When the gas-phase dissociative electron attachment e⁻ + V(OMe)2 → V(OMe) + OCH3⁻ is calculated with r2SCAN-D4//ωB97X-D3(BJ) (remark: not checked against measurements), the thermodynamic energy threshold E_thr at 0 K is 3.24 eV.

When an O atom (bonded to 3 Ga; 2.99 Å from the defect) at interstitial H (charge +1; as a hydroxyl; nearest metals Ga at 2.4 Å, Ga at 2.5 Å, Ga at 2.8 Å, Ga at 3.3 Å and Ga at 3.3 Å) in amorphous Ga2O3 (a-Ga2O3) is calculated with r2SCAN meta-GGA (remark: not checked against measurements; a learned potential made the glass; includes a lasting rearrangement of the glass; without the cell's charged background, about 0.2 eV higher per unit of positive charge; with the core hole its sign may differ), the initial-state O 1s binding energy relative to the average for oxygen in the defect-free film is 0.70 eV and the O 1s binding energy shift in the initial-state approximation, relative to the same atom without the defect is 0.45 eV.

We ran RPBE at r2SCAN's lattice on B at the Si position complexed with F at the C position in 4H-silicon carbide (4H polytype, charge 0, Cs symmetry, local vibrational mode: the highest of 2, mostly of atoms other than the defect's B and F, in a phonon gap) (remark: its lab check passed, but had no case like this) and found that its harmonic vibrational frequency is 712 cm^-1.

We ran PBEsol ΔSCF on r2SCAN geometries on an O atom (bonded to 4 Al at 1.79 to 2.16 Å; 3.9 Å into the amorphous Al2O3 from the electrode's outer plane) in a stack of amorphous Al2O3 capacitor with TiN(001) electrodes and 5.2 excess O atoms per nm² (remark: atoms' shifts narrowly missed their lab check; one small model of the interface; the stack has a lower, rebuilt form; the shift's zero is unsure by a few tenths of an eV) and found that its O 1s core-electron binding energy shift (ΔCEBE), zeroed at the mean for amorphous Al2O3 lying 3 to 5.5 Å from the metal is 0.98 eV, its initial-state shift of the oxygen 1s binding energy from its average in the amorphous Al2O3 at distances of 3 to 5.5 Å from the metal is 1.09 eV and its core-hole screening contribution to the O 1s shift with respect to the average line in the amorphous Al2O3 between 3 and 5.5 Å from the metal is -0.11 eV.

We ran r2SCAN + defect scattering theory on Si vacancy in Pt2Si (I4/mmm) (remark: not checked against measurements; spin-orbit coupling would change it) and found that its direction-averaged residual resistivity per atomic percent in the dilute limit is 5.31 μΩ cm per at.%, its dilute-limit defect resistivity per at.% for current along a is 6.27 μΩ cm per at.% and its out-of-plane (c-axis) residual resistivity per at.%, dilute limit is 3.39 μΩ cm per at.%.

We ran rev-vdW-DF2 on r2SCAN+rVV10 geometries on the reaction P-O + HCl → P-Cl + H-O of one molecule with one P-O bond in phosphosilicate glass with one P to eight Si (modelled as Si32P4O74) (at one 1.57 Å bond picked as typical, with the attacked P bonded to 4 O, and the leaving O to 1 P and 1 Si at an angle of 122° to the bond) (remark: not checked against measurements; the glass is a bond-switching model) and found that its initial-state energy (molecule next to the bond) referenced to the free gas and the bare glass is -0.44 eV.

When boron interstitial impurity at the (011) twin interface in MnP-type NiSi (solute coverage of one atom per 0.66 nm²) is calculated with DFT (PBEsol) (remark: not checked against measurements), the effect of solute on work of separation, per solute atom, Rice-Wang (positive = cohesion-enhancing, negative = embrittling), ground-state solute site on either fracture surface is -0.98 eV.

When Si–H bond cleavage in SiHF2-H by OH⁻ in aqueous solution (plus 3 explicit H2O, etchant conc. 1 M, proceeding associatively) is calculated with r2SCAN-D4/SMD//B3LYP-D4 (remark: this method missed its lab check; no saddle was found, so a constrained structure stands in for it), the ΔG at 25 °C from the separated reactants to the first transition state (Si–O bond formation with hydrogen transfer) is 30.3 kJ/mol and the Gibbs free energy of TS3 (Si–O bond formation with H transfer) relative to the separated reactants at 25 °C is 0.1 kJ/mol.

We ran RPBE on Ru solute at the Σ13 (431)/[-111] symmetrical tilt grain boundary of fcc Cu (solute coverage of one atom per 0.98 nm²) (remark: only its sign in r2SCAN was checked against measurements) and found that its free-surface minus interface segregation energy per solute atom (Rice-Wang, negative = embrittling), with the solute at its as-cleaved surface site is 0.47 eV.

We ran RPBE//r2SCAN+rVV10 on the reaction NH3(g) → NH2* + H* (dissociative adsorption; NH2 goes to the Ga atom and H to the N atom) at two bonded surface atoms (bare Ga and bare N) on bare In0.25Ga0.75N(10-10) surface (1.39 nm² simulation cell) (remark: r2SCAN+rVV10 missed its lab check on barriers; one random arrangement of the alloy) and found that its ΔE‡ (from the adsorbed state) is 0.79 eV, its transition-state energy relative to the separated reactants is -0.21 eV and its energy barrier of the reverse step is 1.22 eV.

When a C atom (in C12H33N4Zr; bonded to 2 H, N and C; C-N 1.45 Å, C-C 1.53 Å; one of 3 alike) of reacted Zr(NEtMe)4 (turned into C12H33N4Zr (with H from the slab, on O)) on α-quartz SiO2(0001) with 9.7 geminal silanols per nm² (coverage 0.70 per nm²) is calculated with r2SCAN on r2SCAN+rVV10 geometries (remark: other products may be lower), the net Bader charge of the carbon atom in the ground state is 0.40 e, the Bader charge of C with the core hole (hole charge included) is -0.71 e, the Bader electron gain ΔN of the adsorbate in response to core ionization (overestimates the transferred charge) is 0.08 and the range of initial-state C 1s core-level shifts among like atoms (max − min) is 0.12 eV.

We ran ωB97X-D3(BJ) on gaseous TiCl3(OH)⁻ (doublet, anion of: trichloro(hydroxo)titanium) and found that its zero-point vibrational energy (ZPVE) is 0.438 eV, its lowest harmonic frequency is 82 cm^-1 and its highest harmonic vibrational frequency is 3905 cm^-1.

When the removal of one surface atom as H2O(g) on rearranged fluorinated m-ZrO2(-111) with surface F, after HF adsorption to a coverage of 1.5 nm⁻² (in-plane supercell area: 1.33 nm2) is calculated with RPBE//r2SCAN+rVV10 (remark: not checked against measurements; an upper bound), the E_removal (easiest site found, any ligands from the surface) is 0.87 eV.

We ran r2SCAN meta-GGA on an O atom (bonded to 1 In, 1 Ga and 1 Zn; 2.72 Å from the defect) at interstitial H (charge -1; as a hydroxyl; nearest metals Zn at 2.3 Å, In at 2.5 Å, In at 2.6 Å, In at 2.7 Å and In at 2.9 Å) in InGaZnO4 quenched into the amorphous state at 270 K ps⁻¹ (remark: such values missed their lab check; a learned potential made the glass; metals trap two of the electrons, and in HSE06 such forms are almost never as stable as charge +1) and found that its ¹⁷O QCC (C_Q) is 4.13 MHz and its asymmetry parameter of the nuclear quadrupole interaction is 0.23.

When interstitial C at the Σ7 (321)[-111] symmetric tilt grain boundary in CsCl-type RuAl (solute concentration per unit boundary area: 1.0 nm⁻²) is calculated with r2SCAN meta-GGA, the minimum C-Ru distance is 1.97 Å, the minimum C-Al distance is 2.06 Å, the net Bader charge of the C solute atom is -1.44 e and the Δδn (normal expansion, relative to clean GB) is 0.06 Å.

When an O atom (bonded to 4 In; 3.27 Å from the defect) at interstitial H (charge +1; as a hydroxyl; nearest metals In at 2.7 Å, Ga at 2.7 Å, In at 2.7 Å, Ga at 2.8 Å and In at 2.9 Å) in amorphous InGaO_x (In/Ga = 1/1) is calculated with LAK on r2SCAN geometries (remark: such values missed their lab check; a learned potential made the glass; includes a lasting rearrangement of the glass), the ¹⁷O QCC (C_Q) is 2.31 MHz.